Calculated properties

interstitial H in amorphous InGaZnO4 of low density (5.53 g/cm³), 168-atom sample no. 6
functional: HSE06 + transition-state theory with r²SCAN prefactors
remark: a learned potential made the glass; the activation energy is too high, to judge by measurements
log10 diffusion coefficient (cm²/s) of the defect with charge +1 at T = 100 °C: -19.9
log10 diffusion coefficient (cm²/s) of the defect with charge +1 at T = 200 °C: -16.3
log10 diffusion coefficient (cm²/s) of the defect with charge +1 at T = 300 °C: -14.0
log10 diffusion coefficient (cm²/s) of the defect with charge +1 at T = 400 °C: -12.4